Formula	Symmetry	System	Functional	Result
InBi2S4Cl(010) slab	C2/m, no. 12	film 3.9 angstroms in thickness	r2SCAN+rVV10	conduction band minimum below the vacuum level 4.1 eV
Ag2GeSSe2(100) slab	Cmc2_1, no. 36	film 12.1 angstroms in thickness	vdW-DF3-opt2	theoretical band-gap energy 0.7 eV